- ZrFePt2 (space group C2/m): HSE06 atomic volume 15.9 Å³/atom
- Cd3ZnTe4 (space group Pm): HISS atomic volume 33.1 Å³/atom
- Zn3BeS2Se2 (space group Cmm2): PBEsol transverse acoustic velocity v_T in polycrystalline form 2.816 km s⁻¹, Debye temperature from elastic constants 348.6 K
- Cu3Ir (space group Pmmm), keeping the IrRh3 lattice: HSE06 DOS near E_F (about ±0.2 eV) 0.535 states/eV per atom, mean Fermi speed 5.434 10⁵ m/s